We ran DFT-PBEsol on the band of the O-H stretch of weakly hydrogen-bonded OH bonded to Si (2 modes per cell) at the reacting site after the step O-H* + HfCl4 → O-HfCl3* + HCl on low-cristobalite SiO$_2$(101) (single-silanol coverage: 4.9 nm⁻²) (1.6 nm² surface cell) (remark: not checked against measurements; the product may have lower forms; rough, from few k-points) and found that its IR intensity per cell summed over both in-plane directions is 640 km/mol.
When tin incorporated on the hafnium sublattice adjacent to tantalum incorporated on the hafnium sublattice (SnHf–TaHf) in monoclinic hafnium oxide (charge 0, spin 1/2, about C1 symmetry, nucleus: O with 3 Hf at 2.10 to 2.21 Å and 1 Sn at 2.36 Å, 2.36 Å from the atom with the most spin) is calculated with DFT-HSE06 (remark: this charge is never the stable one), the p contribution to the site's PAW-sphere spin magnetisation is 0.034 electrons.